Calculated properties

MoMn4Ru (space group F-43m); r2SCAN; absorption of a small sphere in water (400 to 700 nm): 8.5 μm²/μm³; absorption of a small sphere in water (700 to 1350 nm): 3.0 μm²/μm³